Simulation summary

Nb incorporated on the Hf sublattice (15-fold site) in Hf₅Si₃ (space group P6₃/mcm, hexagonal) (dopant: Nb, 10%) was studied in r²SCAN, where its D(E) averaged from about 0.4 eV below to about 0.4 eV above EF equals 0.524 states/eV per atom.

NbSSe (space group P6̄m2, hexagonal) was studied in rev-vdW-DF2 (remark: doubtful), where its D(E) averaged from about 0.4 eV below to about 0.4 eV above EF equals 0.704 states/eV per atom.

A neutral Al vacancy (site 5 of 6) in TiTa2NbAl12 (space group Pmmm) (32-atom cell) was studied in GGA-PBEsol, where its D(E) averaged from about 0.4 eV below to about 0.4 eV above EF equals 0.373 states/eV per atom.

Within GGA-PBE, AlMg₄Sb (space group R3̄m, rhombohedral) (remark: doubtful) is found to have a D(E) averaged from about 0.4 eV below to about 0.4 eV above EF of 0.214 states/eV per atom.

Within LAK, a neutral B interstitial in orthorhombic RuB₂ (24 atoms/cell) is found to have a D(E) averaged from about 0.4 eV below to about 0.4 eV above EF of 0.250 states/eV per atom.

SnSi7 (space group P3m1) was studied in GGA-PBE, where its D(E) averaged from about 0.4 eV below to about 0.4 eV above EF equals 0.090 states/eV per atom.

A neutral C vacancy defect in HfTi₂CN₂ (space group P3̄m1, trigonal) (24 atoms/cell) was studied in GGA-PBEsol, where its D(E) averaged from about 0.4 eV below to about 0.4 eV above EF equals 0.322 states/eV per atom.

Ag incorporated on the Pd sublattice in Pd₂SrAs₂ (space group I4/mmm, tetragonal) (dopant: Ag, 10%) was studied in WC, where its D(E) averaged from about 0.4 eV below to about 0.4 eV above EF equals 0.395 states/eV per atom.

A neutral Al-on-Zr antisite in Al4Zr2C5 (space group R-3m) (44-atom cell) was studied in GGA-PBE, where its D(E) averaged from about 0.4 eV below to about 0.4 eV above EF equals 0.155 states/eV per atom.

Within GFN1-xTB (tight binding), Sb incorporated on the Ti sublattice in a sheet of TiSe₂ (25% Sb-doped, at an in-plane biaxial strain of +3%) is found to have a D(E) averaged from about 0.4 eV below to about 0.4 eV above EF of 0.863 states/eV per atom.

MoWN₂ (space group Pmm2, orthorhombic) was studied in GGA-PBE, where its D(E) averaged from about 0.4 eV below to about 0.4 eV above EF equals 0.543 states/eV per atom.

A neutral Fe-on-Al antisite in L12 Fe₃Al (space group Pm3̄m, cubic) (32 atoms/cell) was studied in LDA, where its D(E) averaged from about 0.4 eV below to about 0.4 eV above EF equals 0.765 states/eV per atom, its electron spin polarization in an energy window around EF equals -43.08 %, its M_tot per cell equals 58.77 Bohr magnetons and its maximum local spin moment equals 2.683 Bohr magnetons.